Relaxed structures from a DFT study of Al substituting for Hf at the (-111) twin boundary in monoclinic HfO2

They can include metastable forms and reference structures, such as a clean host or a free molecule. Learned potentials proposed many of the starting structures, and made any amorphous part.

A periodic cell (AlHf119O240, charge -1), relaxed in r2SCAN:
360
Lattice="10.2331 -6.5272 0 9.9524 6.5272 0 3.0351 1.2752 31.4417" pbc="T T T"
O 1.604 0.702 0.055
O 8.331 0.702 0.056
O 15.059 0.702 0.056
O 9.979 -2.732 0.278
O 6.473 3.793 0.279
O 13.203 3.795 0.279
Hf 9.901 -4.946 0.538
O 6.223 -0.579 0.491
O 12.95 -0.579 0.49
Hf 6.396 1.582 0.54
Hf 13.124 1.582 0.539
O 9.448 5.948 0.492
Hf 8.229 -1.386 0.754
Hf 14.958 -1.386 0.751
Hf 11.455 5.141 0.753
O 6.937 -2.945 1.246
O 13.665 -2.945 1.244
Hf 5.016 -2.071 1.167
Hf 11.744 -2.071 1.167
O 10.162 3.582 1.245
Hf 8.242 4.453 1.164
Hf 3.22 1.54 1.267
Hf 9.946 1.539 1.268
Hf 16.675 1.54 1.266
O 3.431 -0.62 1.603
O 10.157 -0.621 1.605
O 16.888 -0.621 1.601
O 11.467 -4.094 1.846
O 7.963 2.433 1.849
O 14.69 2.434 1.849
O 8.685 -4.9 2.162
O 5.181 1.627 2.165
O 11.909 1.626 2.164
O 7.951 -0.941 2.815
O 14.683 -0.942 2.81
O 11.181 5.584 2.814
O 5.176 -1.77 3.201
O 11.905 -1.772 3.2
O 8.402 4.756 3.198
O 2.984 1.329 3.437
O 9.711 1.332 3.437
O 16.44 1.331 3.435
Hf 3.165 -0.855 3.736
Hf 9.882 -0.856 3.736
Hf 16.617 -0.859 3.729
O 9.733 -2.896 3.847
O 12.958 3.631 3.849
O 6.231 3.63 3.851
Hf 11.684 -3.816 4
Hf 8.179 2.714 4.006
Hf 14.907 2.713 4.003
Hf 8.44 -4.457 4.17
Hf 4.938 2.064 4.178
Hf 11.664 2.07 4.173
O 10.386 -5.344 4.329
O 6.884 1.183 4.331
O 13.611 1.183 4.334
Hf 6.693 -0.845 4.438
Hf 13.425 -0.849 4.428
Hf 9.924 5.679 4.429
O 6.927 -3.039 4.735
O 13.662 -3.043 4.734
O 10.152 3.488 4.736
O 4.706 0.044 4.941
O 11.433 0.044 4.929
O 18.163 0.044 4.927
O 8.614 -0.737 5.325
O 15.348 -0.74 5.315
O 11.846 5.792 5.324
O 11.48 -3.368 5.98
O 7.971 3.155 5.992
O 14.7 3.17 5.987
O 8.674 -4.184 6.352
O 5.177 2.335 6.362
O 11.898 2.343 6.354
O 6.446 -1.064 6.581
O 13.179 -1.075 6.571
O 9.673 5.451 6.571
Hf 6.686 -3.267 6.887
Hf 13.419 -3.268 6.884
Hf 9.911 3.26 6.89
O 3.006 1.224 7.027
O 9.72 1.225 7.002
O 16.451 1.223 6.994
Hf 11.665 0.333 7.14
Hf 18.397 0.329 7.134
Hf 4.947 0.339 7.184
Hf 1.701 -0.33 7.34
Hf 8.41 -0.318 7.349
Hf 15.156 -0.333 7.33
O 10.365 -1.219 7.446
O 17.101 -1.226 7.441
O 3.65 -1.22 7.463
Hf 10.177 -3.251 7.566
Hf 6.681 3.259 7.589
Hf 13.404 3.272 7.577
O 10.425 -5.45 7.87
O 6.909 1.079 7.918
O 13.648 1.08 7.871
O 14.932 -2.35 8.087
O 8.189 -2.339 8.083
O 11.425 4.182 8.085
O 12.116 -3.149 8.439
O 8.616 3.37 8.463
O 15.347 3.369 8.46
O 11.47 0.749 9.13
O 18.204 0.742 9.127
O 4.758 0.736 9.195
O 1.935 -0.047 9.526
O 8.651 -0.042 9.524
O 15.4 -0.044 9.508
O 9.933 -3.475 9.692
O 6.436 3.033 9.732
O 13.171 3.042 9.711
Hf 20.127 0.842 10.021
Hf 13.401 0.853 10.022
O 6.484 -1.181 10.134
O 13.221 -1.176 10.085
Hf 6.646 0.852 10.13
O 9.71 5.339 10.11
Hf 8.43 -2.069 10.286
Hf 15.157 -2.075 10.29
Hf 11.66 4.462 10.301
Hf 11.907 -2.695 10.435
Hf 8.415 3.795 10.472
Hf 15.139 3.814 10.464
O 13.861 -3.623 10.585
O 10.371 2.894 10.585
O 17.095 2.89 10.592
Hf 10.187 0.864 10.74
Hf 16.935 0.851 10.733
Hf 3.459 0.874 10.793
O 10.38 -1.315 10.995
O 17.12 -1.335 11.01
O 13.62 5.193 11.014
O 11.673 -4.717 11.196
O 14.925 1.766 11.249
O 8.206 1.773 11.267
O 12.151 0.943 11.623
O 18.881 0.934 11.637
O 5.379 0.931 11.793
O 8.207 -1.631 12.274
O 14.916 -1.628 12.274
O 11.408 4.892 12.276
O 12.116 -2.419 12.546
O 8.653 4.1 12.6
O 15.388 4.1 12.588
O 3.016 0.564 12.799
O 16.678 0.617 12.845
O 9.966 0.627 12.867
O 9.918 -3.583 13.195
Hf 16.874 -1.578 13.175
Hf 10.164 -1.537 13.176
O 6.467 2.924 13.178
O 13.19 2.974 13.195
Hf 13.412 5.062 13.191
Hf 11.845 -4.476 13.251
Hf 15.088 2.079 13.295
Hf 8.419 2.115 13.4
Al 5.588 1.369 13.654
Hf 11.925 1.397 13.668
Hf 18.592 1.388 13.696
Hf 6.974 -1.573 13.889
Hf 13.688 -1.647 13.896
O 7.2 0.534 13.868
Hf 10.211 4.947 13.889
O 13.902 0.587 13.962
O 20.582 0.584 14.004
O 10.271 2.783 14.104
O 13.483 -3.735 14.188
O 16.867 2.727 14.169
O 5.064 -0.683 14.381
O 11.798 -0.723 14.384
O 18.483 -0.74 14.415
O 15.61 -1.346 14.736
O 8.901 -1.331 14.75
O 12.096 5.178 14.767
O 5.284 2.056 15.354
O 8.097 2.806 15.469
O 12.053 2.188 15.563
O 18.759 2.218 15.568
O 11.536 -3.233 15.846
O 14.787 3.233 15.779
O 13.681 -1.97 16.111
O 6.939 -1.943 16.082
O 10.064 4.561 16.096
O 10.249 0.334 16.218
O 16.953 0.382 16.207
Hf 13.597 -4.157 16.265
O 3.485 0.297 16.261
Hf 10.114 2.388 16.332
Hf 16.806 2.455 16.375
Hf 11.722 -1.159 16.54
Hf 4.964 -1.147 16.498
Hf 18.458 -1.004 16.563
Hf 8.417 -0.551 16.736
Hf 15.135 -0.568 16.718
Hf 11.621 5.952 16.747
O 6.423 0.287 16.948
O 13.174 0.296 16.945
Hf 6.598 2.312 16.879
Hf 10.127 -4.105 17.045
O 19.857 0.343 17.025
Hf 13.362 2.367 17.041
O 16.648 -2 17.238
O 13.058 4.538 17.333
O 9.837 -1.949 17.359
O 12.03 -5.05 17.537
O 8.541 1.507 17.57
O 15.273 1.492 17.577
O 4.628 2.476 17.853
O 11.317 2.504 17.969
O 18.032 2.551 17.982
O 12.041 -1.682 18.529
O 8.554 4.814 18.507
O 15.272 4.803 18.501
O 14.876 -0.895 18.855
O 8.112 -0.849 18.894
O 11.343 5.66 18.889
O 6.798 2.579 19.13
O 10.322 -3.936 19.2
O 13.545 2.577 19.201
Hf 16.837 -1.793 19.414
Hf 10.087 -1.74 19.474
O 3.572 0.288 19.5
O 10.291 0.297 19.535
O 17.038 0.28 19.495
Hf 13.32 4.766 19.452
Hf 11.837 -5.359 19.678
Hf 8.312 1.185 19.679
Hf 15.071 1.158 19.693
Hf 4.845 1.855 19.831
Hf 18.293 1.849 19.894
Hf 11.564 1.851 19.893
O 13.129 -3.809 20.036
Hf 6.592 -1.773 20.101
Hf 13.333 -1.772 20.104
O 9.605 2.719 20.109
O 16.332 2.709 20.115
Hf 9.82 4.752 20.114
O 6.353 0.42 20.421
O 13.099 0.401 20.426
O 19.816 0.41 20.431
O 15.314 -2.671 20.649
O 8.573 -2.655 20.673
O 11.803 3.87 20.67
O 11.397 -1.843 21.033
O 7.873 4.685 21.013
O 14.611 4.702 21.025
O 8.537 0.695 21.687
O 15.278 0.682 21.69
O 22.004 0.709 21.679
O 4.612 1.547 22.048
O 11.347 1.544 22.07
O 18.071 1.547 22.068
O 6.831 -1.554 22.276
O 13.571 -1.562 22.273
O 10.055 4.973 22.277
Hf 6.593 0.633 22.566
Hf 13.331 0.628 22.575
Hf 20.057 0.635 22.574
O 10.293 -3.853 22.679
O 6.793 2.672 22.67
O 13.523 2.671 22.671
Hf 8.338 -2.959 22.843
Hf 15.073 -2.97 22.831
Hf 11.566 3.564 22.842
Hf 11.596 -2.309 23.013
Hf 8.087 4.22 23.002
Hf 14.817 4.22 23.007
O 9.638 -1.415 23.192
O 16.369 -1.42 23.189
O 12.862 5.112 23.186
Hf 3.107 0.628 23.265
Hf 9.824 0.626 23.268
Hf 16.561 0.622 23.275
O 13.103 -3.715 23.58
O 9.597 2.816 23.581
O 16.325 2.814 23.584
O 5.087 -0.289 23.793
O 11.821 -0.295 23.794
O 18.547 -0.291 23.793
O 7.882 0.566 24.167
O 14.616 0.563 24.17
O 21.346 0.562 24.164
O 15.275 -3.433 24.833
O 11.771 3.097 24.838
O 18.497 3.098 24.84
O 11.358 -2.614 25.2
O 7.853 3.915 25.195
O 14.58 3.915 25.197
O 3.343 0.848 25.425
O 10.07 0.848 25.424
O 16.8 0.848 25.43
Hf 13.339 -3.497 25.743
Hf 9.833 3.031 25.743
Hf 16.561 3.032 25.745
O 6.821 -1.458 25.769
O 13.551 -1.459 25.771
O 10.047 5.069 25.769
Hf 11.591 -0.592 25.962
Hf 18.321 -0.593 25.962
Hf 14.814 5.936 25.962
Hf 8.1 0.093 26.152
Hf 14.828 0.091 26.157
Hf 11.325 6.62 26.153
O 6.131 0.97 26.34
O 12.86 0.97 26.339
O 19.59 0.97 26.337
Hf 9.84 -3.51 26.404
Hf 6.335 3.017 26.401
Hf 13.064 3.018 26.405
O 9.616 -1.321 26.678
O 16.345 -1.322 26.678
O 12.841 5.207 26.679
O 11.816 -4.407 26.979
O 8.311 2.121 26.978
O 15.038 2.121 26.98
O 14.611 -3.562 27.356
O 11.105 2.966 27.358
O 17.833 2.966 27.359
O 11.837 -1.249 27.907
O 18.566 -1.249 27.905
O 15.061 5.278 27.906
O 7.889 -0.221 28.299
O 14.617 -0.221 28.3
O 11.112 6.305 28.299
O 10.084 -3.298 28.536
O 6.58 3.229 28.535
O 13.307 3.23 28.538
Hf 9.804 -1.111 28.839
Hf 16.532 -1.112 28.839
Hf 13.028 5.417 28.84
O 3.276 0.957 28.935
O 10.005 0.957 28.935
O 16.733 0.957 28.936
Hf 8.017 1.818 29.122
Hf 14.745 1.818 29.124
Hf 21.474 1.817 29.122
Hf 4.717 2.413 29.335
Hf 11.444 2.413 29.336
Hf 18.172 2.413 29.336
Hf 13.066 -1.154 29.503
Hf 9.563 5.372 29.503
Hf 16.291 5.373 29.502
O 6.187 0.92 29.653
O 12.915 0.919 29.654
O 19.643 0.919 29.654
O 12.99 -3.313 29.787
O 9.486 3.215 29.788
O 16.214 3.215 29.788
O 8.364 -1.972 30.084
O 15.093 -1.973 30.082
O 11.588 4.558 30.088
O 11.118 -0.952 30.332
O 17.847 -0.953 30.33
O 14.343 5.576 30.331
O 7.523 2.602 31.139
O 14.251 2.601 31.139
O 20.98 2.601 31.137

A periodic cell (AlHf119O240, charge -1), relaxed in r2SCAN:
360
Lattice="10.2331 -6.5272 0 9.9524 6.5272 0 3.0351 1.2752 31.4417" pbc="T T T"
O 6.091 -0.474 0.136
O 12.82 -0.474 0.136
O 9.315 6.053 0.137
O 7.736 -3.912 0.362
O 4.232 2.616 0.361
O 10.959 2.616 0.361
O 3.982 -1.756 0.576
O 10.711 -1.757 0.576
O 17.439 -1.756 0.577
Hf 4.154 0.405 0.619
Hf 10.884 0.405 0.619
Hf 17.611 0.404 0.619
Hf 5.987 -2.563 0.832
Hf 12.717 -2.564 0.831
Hf 9.212 3.963 0.832
Hf 9.506 -3.254 1.242
Hf 6 3.273 1.242
Hf 12.728 3.273 1.242
O 11.425 -4.125 1.323
Hf 0.978 0.36 1.348
Hf 7.706 0.36 1.347
Hf 14.435 0.36 1.347
O 7.92 2.402 1.323
O 14.648 2.402 1.324
O 7.917 -1.801 1.684
O 14.646 -1.8 1.684
O 11.141 4.726 1.685
O 9.226 -5.274 1.932
O 5.721 1.253 1.931
O 12.449 1.253 1.932
O 2.938 0.448 2.246
O 9.667 0.448 2.245
O 16.395 0.449 2.246
O 5.712 -2.128 2.896
O 12.441 -2.128 2.895
O 8.937 4.398 2.896
O 9.662 -2.957 3.28
O 6.157 3.571 3.28
O 12.886 3.571 3.28
O 0.74 0.146 3.519
O 7.468 0.146 3.518
O 14.197 0.146 3.518
Hf 7.645 -2.042 3.811
Hf 14.375 -2.042 3.811
Hf 10.869 4.485 3.812
O 7.492 -4.081 3.938
O 3.986 2.445 3.936
O 10.716 2.446 3.938
Hf 9.439 -4.999 4.086
Hf 5.934 1.527 4.083
Hf 12.664 1.528 4.085
Hf 2.692 0.883 4.255
Hf 9.421 0.883 4.253
Hf 16.149 0.883 4.255
O 4.638 -0.004 4.414
O 11.368 -0.004 4.415
O 18.095 -0.004 4.413
Hf 4.453 -2.036 4.512
Hf 11.183 -2.036 4.509
Hf 7.676 4.492 4.511
O 11.411 -4.228 4.822
O 7.907 2.299 4.819
O 14.636 2.299 4.82
O 9.19 -1.142 5.01
O 15.918 -1.142 5.013
O 12.413 5.384 5.016
O 6.373 -1.925 5.401
O 13.103 -1.928 5.4
O 9.597 4.605 5.402
O 9.231 -4.562 6.077
O 5.726 1.969 6.072
O 12.458 1.97 6.074
O 2.924 1.15 6.442
O 9.653 1.152 6.44
O 16.381 1.152 6.442
O 10.933 -2.266 6.655
O 7.426 4.262 6.656
O 14.156 4.26 6.658
Hf 11.165 -4.461 6.976
Hf 7.663 2.065 6.969
Hf 14.394 2.066 6.975
O 7.475 0.031 7.085
O 14.204 0.03 7.086
O 10.701 6.56 7.096
Hf 2.693 -0.859 7.228
Hf 9.422 -0.86 7.22
Hf 16.149 -0.857 7.229
Hf 6.177 -1.527 7.416
Hf 12.906 -1.526 7.413
Hf 9.398 5.005 7.416
O 8.123 -2.417 7.518
O 14.853 -2.418 7.528
O 11.347 4.111 7.527
Hf 4.43 2.075 7.662
Hf 11.16 2.078 7.661
Hf 17.886 2.078 7.666
O 4.67 -0.118 7.969
O 11.402 -0.116 7.965
O 18.126 -0.115 7.968
O 12.678 -3.541 8.175
O 9.173 2.99 8.173
O 15.905 2.986 8.181
O 6.368 2.172 8.544
O 9.871 -4.342 8.554
O 13.099 2.175 8.551
O 2.497 -0.458 9.226
O 9.222 -0.459 9.209
O 15.945 -0.441 9.219
O 6.418 -1.252 9.6
O 13.143 -1.253 9.597
O 9.635 5.289 9.602
O 4.192 1.847 9.802
O 17.65 1.844 9.807
O 10.912 1.851 9.794
Hf 4.413 -0.357 10.127
Hf 11.158 -0.344 10.12
Hf 17.88 -0.341 10.128
O 10.968 -2.38 10.23
O 7.457 4.146 10.184
O 14.192 4.141 10.213
Hf 12.905 -3.271 10.383
Hf 9.399 3.259 10.373
Hf 16.138 3.261 10.398
Hf 6.16 2.62 10.546
Hf 9.665 -3.926 10.568
Hf 12.887 2.6 10.561
O 11.617 -4.836 10.666
O 8.106 1.699 10.679
O 14.851 1.702 10.7
Hf 7.95 -0.349 10.814
Hf 14.657 -0.333 10.825
Hf 11.159 6.193 10.831
O 8.151 -2.535 11.125
O 14.855 -2.523 11.108
O 11.358 4.005 11.093
O 5.944 0.567 11.339
O 12.668 0.581 11.323
O 19.397 0.57 11.369
O 3.162 -0.257 11.733
O 16.604 -0.295 11.707
O 9.868 -0.236 11.685
O 12.672 -2.89 12.388
O 9.16 3.726 12.363
O 15.9 3.747 12.376
O 9.917 -3.657 12.708
O 6.387 2.901 12.677
O 13.1 2.911 12.694
O 7.69 -0.589 12.941
O 10.917 5.978 12.941
O 14.4 -0.582 12.95
O 17.618 1.739 13.201
O 10.893 1.764 13.248
Hf 7.906 -2.768 13.319
Hf 14.633 -2.736 13.272
O 4.197 1.75 13.261
Hf 11.127 3.8 13.254
Hf 6.111 0.879 13.384
Hf 12.818 0.896 13.494
Hf 19.569 0.901 13.49
Hf 9.634 0.166 13.735
Hf 16.348 0.197 13.737
Hf 2.892 0.208 13.791
O 11.592 -0.685 13.873
Hf 11.45 -2.813 14.009
Hf 14.658 3.748 13.985
Hf 7.955 3.754 14
O 4.901 -0.61 14.06
O 18.354 -0.611 14.058
O 7.898 1.549 14.226
O 14.714 1.586 14.156
O 11.406 -5.027 14.363
O 9.53 -1.892 14.463
O 16.254 -1.904 14.465
O 12.731 4.622 14.506
O 13.338 -2.516 14.85
O 9.885 4.079 14.82
O 6.602 -2.54 14.863
O 12.57 1.516 15.538
O 9.795 1.018 15.596
O 16.493 0.975 15.618
O 3.178 1.082 15.615
O 19.008 2.182 15.622
O 5.861 2.071 15.837
O 7.955 3.41 16.171
O 14.511 3.383 16.168
O 11.412 -3.339 16.27
O 7.996 -0.854 16.301
O 14.712 -0.866 16.312
O 11.274 5.883 16.323
Al 11.745 -5.271 16.385
Hf 7.878 1.243 16.433
Hf 14.586 1.197 16.404
Hf 9.465 -2.433 16.583
Hf 16.232 -2.304 16.622
Hf 12.718 4.447 16.672
Hf 12.888 -1.777 16.834
Hf 6.186 -1.731 16.823
Hf 9.43 4.894 16.788
O 10.957 -0.926 16.896
O 17.65 -0.863 17.005
O 4.243 -0.81 17.092
Hf 11.142 1.138 17.05
Hf 17.853 1.23 17.059
Hf 4.453 1.262 17.131
O 10.932 3.405 17.304
O 14.37 -3.143 17.434
O 17.548 3.385 17.433
O 19.715 0.382 17.589
O 6.344 0.336 17.659
O 13.042 0.318 17.689
O 12.638 -5.235 17.988
O 9.13 1.315 18.017
O 15.803 1.34 18.029
O 9.794 -2.823 18.602
O 6.327 3.658 18.596
O 13.055 3.69 18.593
O 9.142 4.493 18.909
O 12.614 -2.023 18.975
O 15.846 4.512 18.976
O 11.317 1.426 19.237
O 4.606 1.441 19.289
O 18.031 1.446 19.264
Hf 7.86 -2.907 19.548
Hf 11.1 3.6 19.491
Hf 14.597 -2.908 19.556
O 8.066 -0.859 19.633
O 14.799 -0.867 19.618
O 11.294 5.656 19.559
Hf 19.561 0.034 19.703
Hf 6.107 0.017 19.79
Hf 12.833 0.022 19.785
Hf 2.602 0.704 19.912
Hf 9.344 0.7 19.969
Hf 16.069 0.704 19.954
O 20.842 1.567 20.137
Hf 11.089 -2.927 20.186
O 7.392 1.571 20.17
O 14.107 1.568 20.188
Hf 7.612 3.609 20.182
Hf 14.319 3.607 20.198
O 10.861 -0.734 20.516
O 17.598 -0.747 20.481
O 14.081 5.788 20.51
O 13.075 -3.815 20.745
O 9.583 2.72 20.734
O 16.297 2.716 20.757
O 9.16 -2.994 21.116
O 15.903 -2.984 21.111
O 12.369 3.539 21.094
O 19.771 -0.448 21.742
O 6.309 -0.454 21.78
O 13.043 -0.468 21.783
O 15.848 0.386 22.145
O 12.333 6.921 22.144
O 9.112 0.392 22.154
O 11.333 -2.712 22.357
O 7.839 3.817 22.353
O 14.55 3.818 22.36
Hf 17.833 -0.521 22.635
Hf 11.097 -0.526 22.662
O 11.291 1.516 22.748
Hf 14.307 6.011 22.653
O 4.562 1.521 22.755
O 18.015 1.519 22.76
Hf 12.838 -4.122 22.916
Hf 9.336 2.409 22.921
Hf 16.061 2.406 22.923
Hf 9.361 -3.464 23.094
Hf 5.862 3.066 23.09
Hf 12.583 3.065 23.08
O 14.139 -2.574 23.273
O 10.632 3.954 23.269
O 17.356 3.956 23.277
Hf 10.817 5.999 23.331
Hf 7.598 -0.53 23.359
Hf 14.335 -0.533 23.355
O 7.366 1.661 23.666
O 14.094 1.657 23.661
O 20.82 1.659 23.663
O 9.586 -1.45 23.882
O 16.321 -1.45 23.875
O 12.806 5.078 23.874
O 19.109 -0.593 24.239
O 5.649 -0.588 24.253
O 12.383 -0.59 24.257
O 13.041 -4.591 24.919
O 9.537 1.934 24.918
O 16.263 1.936 24.922
O 5.62 2.753 25.282
O 12.346 2.752 25.275
O 19.075 2.752 25.283
O 7.836 -0.311 25.512
O 14.569 -0.313 25.511
O 11.058 6.216 25.503
Hf 7.597 1.871 25.826
Hf 14.325 1.871 25.823
Hf 21.056 1.868 25.823
O 7.814 3.908 25.847
O 14.538 3.908 25.848
O 11.315 -2.62 25.852
Hf 9.356 -1.754 26.047
Hf 16.087 -1.753 26.041
Hf 12.576 4.775 26.036
Hf 12.594 -1.071 26.236
Hf 19.324 -1.068 26.225
Hf 15.814 5.457 26.233
O 10.624 -0.193 26.427
O 17.356 -0.192 26.42
O 13.846 6.334 26.424
Hf 4.1 1.855 26.483
Hf 10.83 1.855 26.482
Hf 17.556 1.855 26.484
O 14.109 -2.484 26.76
O 10.605 4.044 26.756
O 17.332 4.044 26.76
O 6.074 0.957 27.062
O 12.804 0.958 27.061
O 19.533 0.957 27.061
O 12.373 -4.724 27.44
O 8.868 1.806 27.44
O 15.595 1.804 27.441
O 9.6 -2.419 27.988
O 16.33 -2.418 27.985
O 12.823 4.11 27.984
O 12.379 -1.39 28.382
O 8.875 5.138 28.376
O 15.602 5.138 28.381
O 4.341 2.064 28.62
O 11.07 2.064 28.619
O 17.798 2.063 28.619
Hf 14.293 -2.28 28.919
Hf 10.788 4.248 28.916
Hf 17.515 4.248 28.92
O 7.768 -0.212 29.015
O 14.496 -0.212 29.015
O 10.992 6.315 29.016
Hf 5.777 0.649 29.2
Hf 12.506 0.649 29.201
Hf 19.235 0.648 29.198
Hf 9.205 1.244 29.414
Hf 15.934 1.243 29.415
Hf 22.662 1.244 29.415
Hf 10.828 -2.324 29.583
Hf 17.558 -2.324 29.58
Hf 14.05 4.203 29.58
O 10.675 -0.25 29.732
O 17.405 -0.251 29.731
O 13.898 6.277 29.732
O 7.247 2.044 29.87
O 13.975 2.044 29.87
O 20.704 2.044 29.87
O 12.853 -3.136 30.173
O 9.349 3.392 30.17
O 16.076 3.391 30.171
O 8.879 -2.123 30.412
O 15.609 -2.124 30.41
O 12.103 4.404 30.41
O 5.283 1.425 31.22
O 12.012 1.424 31.22
O 18.74 1.424 31.22
